Crystal & Case & Theory & Remark & E_elec(S = 3/2) − E_elec(S = 1/2) [eV] \\
\hline
gaseous RhBr(CO)⁺ & doublet, cation of: bromo(carbonyl)rhodium & B2GP-PLYP-D3(BJ)//ωB97X-D3(BJ) & - & 0.34 \\
gaseous PtOCl & name: chlorooxoplatinum & B2GP-PLYP-D3(BJ)//ωB97X-D3(BJ) & a ground state's spin is unsure & 0.04 \\
gaseous Mo(CO)3(CNMe)⁺ & doublet, cation of: tricarbonyl(methyl isocyanide)molybdenum & r²SCAN-D4//ωB97X-D3(BJ) & - & 0.53 \\
gaseous TaMeCl2⁻ & doublet, anion of: dichloro(methyl)tantalum & r²SCAN-D4//ωB97X-D3(BJ) & a ground state's spin is unsure & -0.04 \\
gaseous Fe(CO)3(NCMe)⁻ & doublet, anion of: (acetonitrile)tricarbonyliron & r²SCAN-D4//ωB97X-D3(BJ) & - & 0.78 \\
gaseous NiI(NH2)⁺ & doublet, rearranged, cation of: amidoiodonickel & r²SCAN-D4//ωB97X-D3(BJ) & a ground state's spin is unsure & -0.55 \\
gaseous ZrCl(NMe2)⁻ & doublet, anion of: chloro(dimethylamido)zirconium & r²SCAN-D4//ωB97X-D3(BJ) & - & 0.16 \\
gaseous Fe(CO)2⁻ & doublet, anion of: dicarbonyliron & B2GP-PLYP-D3(BJ)//ωB97X-D3(BJ) & the quartet is spin-contaminated, so the true gap may differ much; a ground state's spin is unsure & 0.12 \\
gaseous Ru(chd)⁻ & doublet, anion of: (1,3-cyclohexadiene)ruthenium & PBE0-D3(BJ)//ωB97X-D3(BJ) & - & 0.37 \\
gaseous MoOCl(OiPr)⁻ & doublet, anion of: chloro(isopropoxo)oxomolybdenum & ωB97M-V//ωB97X-D3(BJ) & - & 0.33 \\
gaseous Mo(C6H6)(CO)2⁺ & doublet, cation of: (benzene)dicarbonylmolybdenum & B2GP-PLYP-D3(BJ)//ωB97X-D3(BJ) & - & 0.47 \\
gaseous Ir(OMe)⁻ & doublet, anion of: methoxoiridium & ωB97M-V//ωB97X-D3(BJ) & a ground state's spin is unsure & 0.03 \\